transition-state theory on ωB97M-V//r2SCAN+rVV10 gives the reaction O-[C4H12NSi]* + HfCpCl3 → O-Hf(C5H5)Cl2* + [C4H12NSi]Cl (HfCpCl3 = trichloro(cyclopentadienyl)hafnium) at a full inhibitor layer of bis(dimethylamino)dimethylsilane (bound by SiMe2(NMe2)2 + H* → SiC4H12N* + C2H7N; 2.1 per nm²) on amorphous SiO2 with 4.1 OH/nm² (1.45 nm² cell, gas at 10 Pa) (remark: not checked against measurements; one patch of a glass that a learned potential made; the slab has a lower form; with estimated vibrations) a base-10 logarithm of the unimolecular rate constant from the adsorbed state in s⁻¹ at 250 °C of -8.3. transition-state theory on rev-vdW-DF2//r2SCAN+rVV10 gives the reaction RuO4 → RuO4* (in which the surface's Si-N bond parts) at a full inhibitor layer of pivalic acid (bound by tBuCOOH + NH2* → C5H9O2* + NH3; 3.4 per nm²), less one molecule per cell, on NH2/NH-terminated amorphous Si3N4 (4.3 NH2/nm², 4.3 NH/nm²) (1.16 nm² cell, gas at 10 Pa) (remark: not checked against measurements; from a constrained structure, not a true saddle; its edge-sharing tetrahedra may be unusually reactive; one patch of a glass that a learned potential made; the slab has a lower form; with estimated vibrations) a base-10 logarithm of the unimolecular rate constant from the adsorbed state in s⁻¹ at 250 °C of -50.5.